the gas-phase silylation HfI4 + SiH2Cl2 → Hf(SiHCl2)I3 + HI was studied in ωB97M-V//ωB97X-D3(BJ), where its κ_Eckart (highest TS, 100 °C) equals 1.1, its κ_Eckart (highest TS, 200 °C) equals 1, its κ_Eckart (highest TS, 300 °C) equals 1 and its κ_Eckart (highest TS, 400 °C) equals 1. Within DFT-HSE06, the N-Ca pair (N_O–Ca_Hf) in monoclinic hafnium(IV) oxide (charge +1, spin 1, on the O site with 3 Hf at a mean 2.08 Å, about C1 symmetry, nucleus: Ca with 6 O at 2.14 to 2.43 Å and 1 N at 2.37 Å, part of the defect, 2.37 Å from the atom with the most spin) (remark: the isotropic part lacks core polarization) is found to have a smallest principal ⁴³Ca hyperfine interaction constant by absolute value of 1.00 MHz, a ⁴³Ca hyperfine tensor eigenvalue of intermediate absolute value of 1.05 MHz and a largest-magnitude principal value of the ⁴³Ca hyperfine tensor of -1.70 MHz. a t-Hf0.5Zr0.5O2 (101) slab in vacuum (P42/nmc, 6 cation layers) (indexed on a 3.6 × 3.6 × 5.2 Å cell, Hf and Zr in alternate planes, bare, doped with 1 Si for Hf per 45 Å² cell, dopants in the outermost cation layer) was studied in r2SCAN+rVV10 (remark: not checked against measurements; the doped film is only metastable), where its change in bond vectors far from the dopant atoms (mean) equals 0.03 Å. Within r2SCAN with half a core hole, an O atom (neighbours Zn at 1.91 Å (which has 4 O), In at 2.06 Å (5 O), In at 2.14 Å (4 O); 3.15 Å from the defect) at an O vacancy (charge 0; the missing O was bonded to 1 In and 3 Zn; nearest metals In at 1.4 Å, Zn at 1.9 Å, Zn at 2.0 Å, Zn at 2.2 Å and Zn at 3.2 Å) in a-In–Ga–Zn–O with cation ratio In:Ga:Zn = 2:1:3 (convolved with a 1 eV broadening function, energies calibrated on the observed peak of ZnO) (remark: such values missed their lab check; a learned potential made the glass) is found to have an O K-edge XANES onset energy at σ = 0.25 Mb of 531.14 eV, a normalized first moment of the O K-edge XAS spectrum over 528–548 eV of 538.34 eV, an E_peak (O K-edge XAS, peak 1 of 5) of 532.9 eV, an O K-edge XAS peak position (peak 2 of 5) of 534.2 eV, a photon energy at the 3rd of 5 O K-edge absorption maxima of 536.5 eV and an energy position of peak 4 of 5 in the O K-edge X-ray absorption near-edge structure of 540.3 eV. The reaction Ta-N + HCl → Ta-Cl + H-N of one molecule with one Ta-N bond in a-Ta3N5 (reacting bond 1.94 Å, picked for a low product, attacked Ta CN(N) = 5, leaving N CN(Ta) = 3, angles to the bond 100°/102°, in the product) was studied in r2SCAN+rVV10 (remark: a learned potential made the glass; other bonds change too; the molecule falls apart with no barrier; the attacked bond doesn't fully break), where its q_Bader(attacked Ta) equals 2.62 e, its Bader charge of the leaving nitrogen equals -1.48 e, its q_Bader(Cl of the molecule) equals -0.70 e and its Bader charge q(H) of the transferred atom equals 0.46 e. One H2 molecule in amorphous HfAl2O5 (at one cell's bottleneck, in a ring of 3 Al, 2 Hf and 5 O atoms, centred 1.85 Å from the nearest atom of the undisturbed glass, closest contact H to O 1.79 Å, at the transition state) was studied in r2SCAN+rVV10 (remark: a learned potential made the glass; for the intact gas, which may also react with the glass), where its net charge of the molecule from Bader analysis equals -0.04 e, its bond length r of the molecule equals 0.739 Å, its greatest distance moved by any atom of the glass equals 0.35 Å and its deformation energy of the glass equals 0.38 eV. The F-Ca pair (F_i–Ca_Ga) in wurtzite gallium mononitride (charge -1, C1 symmetry, local vibrational mode: the 7th highest of 9, in a phonon gap) was studied in DFT-r2SCAN, where its kinetic energy distribution (KED) fraction for the F atom in the defect equals 0.64, its squared amplitude of the normalised mass-weighted eigenvector on one N atom at a distance of 2.36 Å from the defect F equals 0.11, its fraction of the mode's kinetic energy on a Ca atom 2.18 Å from the defect's F atom equals 0.07 and its tilt of the defect F atom's oscillation direction away from the c-axis equals 58 deg. Within DFT-HSE06, a Si atom (bonded to 4 Si at 2.35 to 2.37 Å; 2.9 Å from the defect's centre; 7.6 Å into the Si0.75Ge0.25 from the interface) at interstitial H (charge -1; 7.7 Å into the Si0.75Ge0.25 from the interface) in a stack of strained Si pseudomorphic on Si0.75Ge0.25(001) (remark: one small model of the interface) is found to have an IAO-derived net atomic charge q(Si) in the ground state of 0.01 e. Within r2SCAN+rVV10, the band of the bend of BH bonded to B and Si (mixed with the torsion of BH2 bonded to B; wag of BH2 bonded to B; the lower in wavenumber of 2 such; one mode per cell) at the reacting site after the step Si-H* + B2H6 → Si-B2H5* + H2 on H-saturated Si(100)-2×1 (two H per dimer, one on each Si) (computational cell 1.2 nm² in area) (remark: the product may have lower forms) is found to have an ω_harm of 855 cm-1 and a harmonic frequency of the deuterated isotopologue (D replacing H) of 631 cm-1. Within RPBE//r2SCAN+rVV10, the ligand transfer F* + SiH4 → H* + SiH3F, which hands H to a top Ga atom (originally bonded to 3 F and 2 O) on fluorinated β-phase Ga2O3(010) with 11.6 F per square nanometre (periodic surface cell, 1.37 nm² in area) (remark: r2SCAN+rVV10 missed its lab check on barriers; the surface is metastable, as it has a lower form) is found to have a barrier height measured from the adsorbed state of 0.53 eV, a transition-state energy vs. reactants at infinite separation of 0.51 eV, a transition-state energy relative to the adsorbed products of 1.00 eV and an E_a,overall (largest rise from any state to a later one, incl. desorption) of 0.53 eV. Within DFT-r2SCAN, an O atom (bonded to 2 In and 1 Ga; 3.09 Å from the defect) at an O vacancy holding one H (charge -1; as H on metal; the missing O was bonded to 3 In and 1 Ga; nearest metals In at 1.8 Å, Ga at 1.9 Å, In at 2.4 Å, In at 2.8 Å and In at 3.4 Å) in amorphous In-Ga-Zn oxide (In:Ga:Zn = 10:1:1) (remark: not checked against measurements; a learned potential made the glass; it may ionize in a larger cell; metals trap two of the electrons, and in HSE06 such forms are almost never as stable as charge +1; without the cell's charged background, about 0.2 eV higher per unit of positive charge; with the core hole its sign may differ) is found to have an initial-state O 1s binding energy relative to the average for oxygen in the defect-free film of -0.21 eV and a ΔE_B(O 1s, initial state) with respect to the same site in the defect-free cell of -0.24 eV. Within r2SCAN+rVV10//rev-vdW-DF2, the reaction Ir(CH2CHCH2)3* → Ir(CH2CHCH2)2(CH2CCH2)* + H* on Ir(211) precovered with 7.7 O per nm² (1.82 nm² cell) (remark: the same calculation in rev-vdW-DF2 missed its lab check on clean surfaces' barriers; it binds differently on the clean surface) is found to have a TS energy shift, covered minus clean surface, gas-referenced of 2.96 eV. Within harmonic transition-state theory on RPBE//rev-vdW-DF2, the Langmuir–Hinshelwood step Si3H8* + Br* → SiH3SiH2SiH2* + HBr* on Br-precovered (7.4 Br per nm²), Si-terminated Mo3Si(110) (slab area 1.35 × 10⁻¹⁴ cm² per cell) (remark: it may split as it lands; the barrier may be too high, as the path starts above the reactants' lowest state; the layer rearranges into a higher form than its reference, and a lower one may exist) is found to have a log10 of the forward rate constant in s⁻¹ at 200 °C, per site at unit coverages of -22.2, a log10 of the forward rate constant in s⁻¹ at 300 °C, per site at unit coverages of -16.5 and a log10 of the forward rate constant in s⁻¹ at 400 °C, per site at unit coverages of -12.5. A Ga atom (bonded to 4 O; 3.84 Å from the defect) at interstitial H (charge -1; as H on metal; nearest metals Zn at 1.8 Å, In at 1.8 Å, Zn at 3.2 Å, Ga at 3.4 Å and Ga at 3.7 Å) in a-In–Ga–Zn–O with cation ratio In:Ga:Zn = 4:1:1 was studied in LAK on r2SCAN geometries (remark: such values missed their lab check; a learned potential made the glass; usually not the lowest form at this charge; includes a lasting rearrangement of the glass), where its NQCC C_Q for Ga-71 equals 15.7 MHz. Within DLPNO-CCSD(T)/CBS//B3LYP-D4 plus ωB97M-V/SMD solvation, Ga-As bond oxidation in an aqueous medium with H2O2 as the oxidizing agent (GaAs represented by a Ga(OH)2(H2O)-AsH2 cluster) (3 additional explicit water molecules, 1 M etchant, stepwise oxidation) (remark: this method missed its lab check; B3LYP-D4 and ωB97M-V disagree, so the saddle may be misplaced; the metal has fewer neighbors than in many solids, so may react far more easily than its film; the metal may hold too few waters; ωB97M-V's barriers on metals are below measured ones) is found to have a ΔG‡(25 °C, largest rise from reactants or any earlier minimum) of 107.8 kJ/mol and a log10(k_Eyring/s⁻¹) per bond at 25 °C with 1 mol/L etchant of -6.1. Within DFT-r2SCAN, Os migration by the vacancy mechanism in Ta2AlC (P63/mmc) (on Al's site, paired with a vacancy of Al) (remark: not checked against measurements; activation energies built on it missed their lab check) is found to have a migration barrier within the (001) plane of 1.24 eV and a highest transition-state energy among the impurity hops, referenced to the ground-state impurity–vacancy complex of 1.24 eV. Within r2SCAN+rVV10, perovskite BaZrO3 with 1 substitutional Al_Zr and 1 interstitial H in 8 formula units (most stable configuration found, stress-free, Pm symmetry) (remark: not checked against measurements; its symmetry isn't settled) is found to have a fractional contribution of oxygen to the valence band edge of 0.99, a proportion of the conduction band edge derived from zirconium states of 0.89, a proportion of the conduction band edge derived from barium states of 0.06 and a proportion of the conduction band edge derived from oxygen states of 0.05. The F-vacancy pair (F_i–V_Ge) in α-germanium (at the measured lattice, charge 0, spin 1/2, about Cs symmetry, nucleus: F with 1 Ge at 1.81 Å, part of the defect, 2.8 Å from the atom with the most spin) was studied in DFT-HSE06 (remark: sensitive to the k-mesh; in a test radical the isotropic part was over 25% off the all-electron value), where its a_iso(¹⁹F) equals 136 MHz and its anisotropic ¹⁹F hyperfine constant b (A∥ = a + 2b) equals 32.5 MHz. The Si-N pair (Si_Ge–N_O) in rutile germanium(IV) oxide (charge 0, spin 1/2, about C2v symmetry, nucleus: Ge with 5 O at 1.88 to 1.92 Å and 1 N at 1.93 Å, 1.93 Å from the atom with the most spin, mean of 2 alike) was studied in PBEsol on HSE06 geometries, where its ⁷³Ge NQCC (eQV_zz/h) equals 29.6 MHz and its integrated spin magnetization in the atom's Voronoi volume equals -0.005 electrons. The 90 O atoms in amorphous Ga-Zn-O with Ga:Zn = 1:1 (quenched structure 5, no defects) was studied in LAK on r2SCAN geometries (remark: such values missed their lab check; a learned potential made the glass), where its mean absolute C_Q(¹⁷O) (all sites) equals 4.07 MHz, its average absolute nuclear quadrupole coupling constant (C_Q) of ¹⁷O for the 63 sites with 3-fold metal coordination equals 4.59 MHz and its average absolute nuclear quadrupole coupling constant (C_Q) of ¹⁷O for the 27 sites with 4-fold metal coordination equals 2.86 MHz. Within DFT-HSE06, N_O near the a-Al2O3/a-In3GaZn2O8 interface (distance to interface 1 = 0.1 Å, in a-In3GaZn2O8, nearest neighbors 1 × Al, 1 × Ga, 1 × In) (remark: one site in one model; one charge is only metastable; the glass itself may hold the carrier; includes a wider rearrangement of the stack; an unsure charge correction; its depth differs with its charge; this method missed its lab check; includes rebonding) is found to have an energy of the vertical +2 → +3 charge transition level measured from the valence band edge of amorphous In3GaZn2O8 of 0.43 eV, an E_relax after vertical transition (+2 → +3) of 2.23 eV and a 1D configuration coordinate offset ΔQ, charge states +3/+2 of 17.0 amu^½ Å. An O atom (bonded to 3 Ga at 1.81 to 2.05 Å) in a-In–Ga–Zn–O with cation ratio In:Ga:Zn = 1:4:1 (quenched structure 6, no defects) was studied in LAK on r2SCAN geometries (remark: such values missed their lab check; a learned potential made the glass), where its ¹⁷O NMR quadrupolar coupling parameter C_Q equals 5.18 MHz. Within DFT-HSE06, the H-Mg pair (H_i–Mg_B) in h-boron nitride (P6_3/mmc) (at the measured lattice, charge +1, spin 1/2, about C1 symmetry, nucleus: B with 3 N at 1.44 Å, 1.44 Å from the atom with the most spin) is found to have a nuclear quadrupole coupling constant of ¹¹B of 3.74 MHz, a η of 0.18, an integrated spin magnetization in the atom's Voronoi volume of -0.002 electrons, a spin-up minus spin-down s occupation in the atom's PAW sphere of -0.004 electrons and a N_p↑ − N_p↓ in the atom's PAW sphere of -0.007 electrons. Within optB86b-vdW on r2SCAN geometries, Nb solute in rhodium aluminide (RhAl) (Pm-3m) (chemical potentials bounded by the elemental phases or spontaneous vacancy formation, competing compounds not considered) (remark: the same calculation in r2SCAN missed its lab check) is found to have an activation energy for Al-vacancy-mediated diffusion at equilibrium under Rh-rich conditions, referenced to the most stable site of 2.72 eV and an activation energy for Al-vacancy-mediated diffusion at equilibrium under Al-rich conditions, referenced to the most stable site of 5.29 eV. the dissociation step *(CH3)2NNH2 → *N(CH3)2 + *NH2 on Cl/Ru(0001) with 5.9 Cl atoms per nm² already on the surface (slab area 1.02 × 10⁻¹⁴ cm² per cell) was studied in harmonic transition-state theory on optB88-vdW//rev-vdW-DF2 (remark: the same calculation in rev-vdW-DF2 missed its lab check on clean surfaces' barriers; may be too fast, as any rise to the separated fragments isn't counted), where its base-10 logarithm of the forward reaction rate constant in s⁻¹ at 200 °C equals 6.6, its base-10 logarithm of the forward reaction rate constant in s⁻¹ at 300 °C equals 7.6 and its base-10 logarithm of the forward reaction rate constant in s⁻¹ at 400 °C equals 8.3. Within HSE06 on r2SCAN geometries, a Ga atom (bonded to 4 O; to 5 O without the defect; 2.42 Å from the defect) at an O vacancy holding one H (charge +1; as H on metal; the missing O was bonded to 3 In and 1 Ga; nearest metals In at 2.0 Å, In at 2.1 Å, Ga at 2.4 Å, In at 2.6 Å and In at 3.8 Å) in amorphous In-Ga oxide (In:Ga = 1:1) (remark: such values missed their lab check; a learned potential made the glass) is found to have a NQCC C_Q for Ga-71 of 27.9 MHz. a single Ag atom adsorbed on the Ti(0001) surface at a biaxial tensile strain of 3% was studied in DFT-PBEsol, where its d_TS(ad–Ti), shortest, lowest-barrier hop equals 2.68 Å, its height h at the TS of the most favorable hop, above the top atom of the clean surface equals 2.03 Å and its size of the adatom's Hirshfeld spin moment at the activated state of the easiest hop equals 0.02 μ_B. An O atom (bonded to 1 In, 2 Ga and 1 Zn; 2.44 Å from the defect) at interstitial H (charge -1; as a hydroxyl; nearest metals Ga at 2.4 Å, In at 2.8 Å, Zn at 2.9 Å, Zn at 3.0 Å and Ga at 3.6 Å) in a-In–Ga–Zn–O with cation ratio In:Ga:Zn = 3:2:1 was studied in HSE06 on r2SCAN geometries (remark: such values missed their lab check; a learned potential made the glass; it may ionize in a larger cell; metals trap two of the electrons, and in HSE06 such forms are almost never as stable as charge +1; includes a lasting rearrangement of the glass), where its ¹⁷O NMR quadrupolar coupling parameter C_Q equals 2.34 MHz. Within PBEsol on HSE06 geometries, N on O's site next to interstitial H in hexagonal La2O3 (P-3m1) (charge +1, spin 1/2, on the O site with 6 La at a mean 2.73 Å, about C1 symmetry, nucleus: La with 6 O at 2.30 to 2.78 Å and 1 N at 2.78 Å, 2.78 Å from the atom with the most spin) (remark: this charge is never the stable one; another electronic state than HSE06's; the isotropic part lacks core polarization) is found to have an A_iso(¹³⁹La) of -11.8 MHz and a ¹³⁹La dipolar hyperfine term A_dip (A∥ = A_iso + 2A_dip) of 3.45 MHz. aluminium arsenide (AlAs) (F-43m) ([111] tensile test at a constant confining pressure of 4 GPa, other stresses relaxed, stress and strain measured from the hydrostatically compressed state) was studied in DFT-r2SCAN, where its lateral strain normal to both the tensile axis and [1-10] at 1% elongation equals -0.2 %, its lateral strain normal to both the tensile axis and [1-10] at 2.5% elongation equals -0.6 %, its lateral strain normal to both the tensile axis and [1-10] at 5% elongation equals -1.0 %, its lateral strain normal to both the tensile axis and [1-10] at 7.5% elongation equals -1.5 %, its lateral strain normal to both the tensile axis and [1-10] at 10% elongation equals -1.8 % and its lateral strain normal to both the tensile axis and [1-10] at 12.5% elongation equals -2.1 %. The vacancy-Te pair (V_Ga–Te_P) in cubic gallium monophosphide (charge -1, spin 1/2, about Cs symmetry, nucleus: P with 3 Ga at 2.31 to 2.33 Å, 3.73 Å from the atom with the most spin, mean of 2 alike) was studied in DFT-HSE06 (remark: the isotropic part lacks core polarization), where its weakest principal phosphorus-31 hyperfine coupling equals 49.7 MHz, its ³¹P A-tensor principal component of second-largest magnitude equals 50.3 MHz and its ³¹P A-tensor principal component of greatest magnitude equals 81.8 MHz. The etch step *YF2 + HF(g) → *YF2-F + H (on 1 O) (HF splitting its H-F bond) on fluorinated cubic bixbyite Y2O3(111) with F density 9.3 nm⁻² (one Y whose initial neighbour distances are O 2.20, O 2.22, O 2.28, O 2.33, F 2.29, F 2.38 Å, in a 1.94 nm² cell) was studied in HSE06-D3(BJ)//r2SCAN+rVV10 (remark: one edge is a state of the slab's back; the surface has many forms, and lower ones may exist), where its calculated band gap of the thin slab before the reaction step, including surface states equals 4.44 eV, its E_HOMO − E_vac of the slab before reaction equals -6.30 eV, its LUMO level of the slab before the etch step (E_vac = 0) equals -1.87 eV and its calculated E_g of the thin slab with adsorbed products, surface states included equals 4.43 eV.